Compound & Symmetry & Case & Method & Remark & Result \\
\hline
MnRh2S4 & I41/amd & Al_Rh defect, site fraction 1/8 & DFT-r2SCAN & - & substitution energy -1.8 eV \\
Ca2RhZn3 & - & (10-10)-oriented slab, about 9 Å thick, orientation given in the ordered crystal's axes, with barium in place of the outermost calcium & DFT-PBEsol & - & mean distance to the nearest neighbour 2.746 Å; height between the outermost atoms 8.741 Å; distance from a replaced site to the nearest atom of the rest of the film 3.221 Å \\
ordered IrRhZnAl0.25In0.75 & P-43m & - & DFT-r2SCAN & doubtful & density of states within about 0.4 eV of the Fermi level 0.313 states/eV per atom \\
CdGa2GeN4 & I-42m & - & DFT-HSE06 & - & electron effective mass 0.18 m_e \\